Computed values

We ran DFT (PBEsol) on a neutral B interstitial in Hf4Ir3Zn (I4/mmm) (32-atom cell) and found that its near-Fermi-level density of states (DOS, window half-width ≈ 0.4 eV) is 0.581 states/eV per atom. We ran MGGAC on Al8Ni4Mg (C2/m) and found that its near-Fermi-level density of states (DOS, window half-width ≈ 0.4 eV) is 0.303 states/eV per atom. We ran hybrid DFT (HSE06) on indium at the aluminum position in Al2Ag3La (P6/mmm) (sublattice concentration 1/12) and found that its near-Fermi-level density of states (DOS, window half-width ≈ 0.4 eV) is 0.459 states/eV per atom. When PtTiY (P-62m) is calculated with DFT (r2SCAN), the near-Fermi-level density of states (DOS, window half-width ≈ 0.4 eV) is 0.932 states/eV per atom. When a neutral antimony vacancy defect (5-fold site) in Pd4CaSr2Sb3 (P-4m2) (supercell size: 30 atoms) is calculated with hybrid DFT (HSE06), the near-Fermi-level density of states (DOS, window half-width ≈ 0.4 eV) is 0.345 states/eV per atom. We ran DFT (PBEsol) on TaTiRu6 (Pmm2) and found that its near-Fermi-level density of states (DOS, window half-width ≈ 0.4 eV) is 1.080 states/eV per atom and its highest phonon frequency at q = 0 for the cell used in the calculation is 239.1 1/cm. When a neutral Ru vacancy (site 1 of 3) in Y2Ru3PtSi4 (P-4m2) (30-atom cell) is calculated with r2SCAN-L, the near-Fermi-level density of states (DOS, window half-width ≈ 0.4 eV) is 0.474 states/eV per atom. When germanium at the arsenic position (site 2 of 2) in ordered NbAs0.25P0.75 (Cm) (sublattice concentration 1/4) is calculated with HISS, the near-Fermi-level density of states (DOS, window half-width ≈ 0.4 eV) is 0.174 states/eV per atom. When a neutral tin vacancy defect in Sn2Ga3PtY3 (P31m) (supercell size: 27 atoms) is calculated with DFT (r2SCAN), the near-Fermi-level density of states (DOS, window half-width ≈ 0.4 eV) is 0.426 states/eV per atom. When phosphorus at the nitrogen position (site 2 of 3) in Nb3CN2 (P-6m2) (sublattice concentration 1/16) is calculated with DFT (r2SCAN), the near-Fermi-level density of states (DOS, window half-width ≈ 0.4 eV) is 0.406 states/eV per atom. When PtMo3Se3STe4 (Cm) is calculated with DFT (r2SCAN), the near-Fermi-level density of states (DOS, window half-width ≈ 0.4 eV) is 0.318 states/eV per atom and the energy of mixing ΔE_mix (reference states: Mo3PtS4Te4 and Mo3PtSe4Te4, both in space group R3m) is 2.305 meV per atom. When a neutral copper vacancy defect in Zn3Cu2Ag (P4/mmm) (supercell size: 24 atoms) is calculated with DFT (PBEsol), the near-Fermi-level density of states (DOS, window half-width ≈ 0.4 eV) is 0.261 states/eV per atom. We ran HSEsol on W4VTiN6 (Pm) and found that its near-Fermi-level density of states (DOS, window half-width ≈ 0.4 eV) is 0.344 states/eV per atom. We ran HISS on antimony at the iron position in L12-ordered PtFe3 (sublattice concentration 1/24) (remark: doubtful: the cell isn't fully relaxed) and found that its near-Fermi-level density of states (DOS, window half-width ≈ 0.4 eV) is 0.293 states/eV per atom, its spin polarization near the Fermi level is -24.80 %, its cell spin magnetic moment is 76.25 Bohr magnetons and its largest atomic spin magnetic moment is 3.421 Bohr magnetons. When AlRuMnTi (F-43m) is calculated with DFT (PBEsol), the near-Fermi-level density of states (DOS, window half-width ≈ 0.4 eV) is 0.831 states/eV per atom, the spin polarization near the Fermi level is -77.51 % and the largest atomic spin magnetic moment is 2.018 Bohr magnetons. We ran optB88-vdW on Ru substituting for Fe in TiFePt2 (P4/mmm) (1 in 8) (remark: doubtful) and found that its near-Fermi-level density of states (DOS, window half-width ≈ 0.4 eV) is 0.579 states/eV per atom, its spin polarization near the Fermi level is -68.10 %, its cell spin magnetic moment is 14.8 Bohr magnetons and its largest atomic spin magnetic moment is 2.505 Bohr magnetons. We ran DFT (r2SCAN) on Ga2AlZn3Au3Ti3 (P-1) and found that its near-Fermi-level density of states (DOS, window half-width ≈ 0.4 eV) is 0.548 states/eV per atom, its Hill shear modulus is 61.70 GPa, its E_VRH is 160.3 GPa, its energy of mixing ΔE_mix (reference states: TiAuZnGa and TiAuZnAl, both in space group Pmmm) is 0.140 meV per atom, its isotropic Poisson ratio (VRH) is 0.299 and its polycrystalline longitudinal elastic wave velocity v_l is 4.705 km/s. We ran vdW-DF-cx on a neutral oxygen interstitial defect in Rh8Ir (I4/mmm) (supercell size: 27 atoms) and found that its near-Fermi-level density of states (DOS, window half-width ≈ 0.4 eV) is 1.276 states/eV per atom. When a neutral palladium-on-copper antisite defect in CuPdAsO (P4/nmm) (supercell size: 32 atoms) is calculated with hybrid DFT (HSE06), the near-Fermi-level density of states (DOS, window half-width ≈ 0.4 eV) is 0.323 states/eV per atom. When a neutral V interstitial in Mo3VTe8 (Pmm2) (24-atom cell) is calculated with DFT (r2SCAN), the near-Fermi-level density of states (DOS, window half-width ≈ 0.4 eV) is 0.216 states/eV per atom, the spin polarization near the Fermi level is -21.00 %, the cell spin magnetic moment is 0.984 Bohr magnetons and the largest atomic spin magnetic moment is 0.776 Bohr magnetons. When indium at the niobium position in AlB2-type niobium diboride (sublattice concentration 1/8) is calculated with BLYP, the near-Fermi-level density of states (DOS, window half-width ≈ 0.4 eV) is 0.366 states/eV per atom. We ran BEEF-vdW on a neutral iridium vacancy defect in IrGe2 (C2/m) (supercell size: 36 atoms) and found that its near-Fermi-level density of states (DOS, window half-width ≈ 0.4 eV) is 0.355 states/eV per atom. When iron at the cobalt position in Co6Zr2B (Fm-3m) (sublattice concentration 1/24) is calculated with DFT (PBEsol), the near-Fermi-level density of states (DOS, window half-width ≈ 0.4 eV) is 0.882 states/eV per atom, the spin polarization near the Fermi level is -11.37 %, the cell spin magnetic moment is 5.434 Bohr magnetons and the largest atomic spin magnetic moment is 0.465 Bohr magnetons. When antimony at the selenium position (site 4 of 4) in PtSnSe4 (P-3m1) (sublattice concentration 1/24) is calculated with rVV10, the near-Fermi-level density of states (DOS, window half-width ≈ 0.4 eV) is 0.297 states/eV per atom.